DFT results

formula  case  theory  remark  result
(111)-oriented SrF2 surface  reaction Sr* + F* + SiBr4(g) → SrBr* + SiFBr3(g) at a top Sr atom (originally bonded to 7 F), 1.29 nm² surface cell  r2SCAN+rVV10  not checked against measurements  ΔE_rxn for the ligand-uptake step -0.86 eV
o-HfO2 (Pca2_1) anion-doped with Se on 1.56% of the anion sublattice  at zero stress, Hf32O63Se supercell without domain walls, tensor axes: 1 long axis, 3 along P (P = 0 in fluorite)  r2SCAN+rVV10  not checked against measurements  elastic stiffness C11 398 GPa; elastic stiffness C22 399 GPa; elastic stiffness C33 387 GPa; elastic stiffness C23 132 GPa; elastic stiffness C13 114 GPa; elastic stiffness C12 159 GPa